## Mg2Zr2Zn (I4/mmm)
DFT (r2SCAN) results
NN Zr–Zn separation: 2.89 angstrom
nearest-neighbour Mg–Mg distance: 3.11 angstrom

## Yb2CdSe4 (Fd-3m)
r2SCAN+rVV10 results
NN Cd–Se separation: 2.64 angstrom
NN Yb–Se separation: 2.82 angstrom

## Mo2Ga3Al4 (C2/m)
DFT (r2SCAN) results
NN Mo–Ga separation: 2.59 angstrom
nearest-neighbour Al–Al distance: 2.64 angstrom
nearest-neighbour Ga–Ga distance: 2.64 angstrom

## Sc4Pt5Al (P4/mmm)
DFT (r2SCAN) results
NN Pt–Al separation: 2.70 angstrom
NN Sc–Pt separation: 2.82 angstrom